First-principles data

We ran SevenNet-0 (machine-learned potential) on Y6In2CN (P4/mmm) and found that its bulk elastic modulus is 73 GPa. When Sc4RuCo (P4/mmm) is calculated with GGA-PBEsol, the electronic density of states near the Fermi level (within about 0.2 eV) is 0.710 states/eV per atom, the near-E_F spin polarization is -1.53 % and the highest spin moment of any atom is 0.684 μB. When LaScOTe2 (P4/nmm) is calculated with revTPSS, the electronic density of states near the Fermi level (within about 0.2 eV) is 0.261 states/eV per atom. When Hf2TiCrN4 (Cmmm) is calculated with HSE (remark: doubtful), the highest spin moment of any atom is 2.682 μB. We ran r²SCAN on NbW3S5Te3 (P3m1) (+3% equibiaxial strain in (0001)) and found that its electronic density of states near the Fermi level (within about 0.4 eV) is 0.244 states/eV per atom. When CsRbMgI4 (Cmcm) is calculated with vdW-DF2, the computed VBM–CBM gap is 2.22 eV. We ran HSE06+D3(BJ) on C4O6 (P21/c) (remark: doubtful: it includes the strain energy of another functional's geometry) and found that its ΔE_f is -0.72 eV/atom. We ran LDA on Ca3Zn2As4 (C2/m) and found that its electronic density of states near the Fermi level (within about 0.2 eV) is 0.151 states/eV per atom. When C16H4Cl4N4 (P-1) (at 1.5 GPa) is calculated with rVV10, the computed VBM–CBM gap is 1.48 eV. When LuPd3Au (P-1) is calculated with PET-OMAD-S (machine-learned potential), the bulk elastic modulus is 144 GPa. We ran MACE-MPA-0 (machine-learned potential) on Ba2BiPO6 (Fm-3m) (remark: without LO-TO splitting) and found that its highest Γ-point phonon frequency is 664 cm⁻¹. When TiMoCo6 (P-6m2) (pressure: 4 GPa) is calculated with LDA, the electronic density of states near the Fermi level (within about 0.2 eV) is 0.931 states/eV per atom. We ran MS2 on AuAlSiSe4 (I-4) and found that its CBM effective mass is 0.20 mₑ. We ran HSE on MgRhSi2 (P21/m) and found that its electronic density of states near the Fermi level (within about 0.2 eV) is 0.252 states/eV per atom. We ran r²SCAN on BaNiBiO6 (P312) and found that its V/N is 15.4 Å^3/atom. When Pb5MgSe3Te3 (P3m1) is calculated with GFN1-xTB (tight binding), the V/N is 26.8 Å^3/atom.